Computed values

Within MACE-MPA-0 (machine-learned potential), CdYAl (P6₃/mmc, hexagonal) is found to have a bulk elastic modulus of 56 GPa.
Within PBEsol+DMFT, WC-type RuB is found to have a largest long-lived d-shell local moment in the paramagnetic state of 0.034 μ_B, a maximum equal-time d-shell moment of 1.507 μ_B and a quasiparticle mass enhancement 1/Z of 1.127.
CdZn₂Te₃ (Cc, monoclinic) ((001) biaxial strain, ε = -1.5%) was studied in PBEsol, where its theoretical band gap equals 1.01 eV.
CaAsN (P21/m) was studied in PBEsol, where its bulk elastic modulus equals 66 GPa.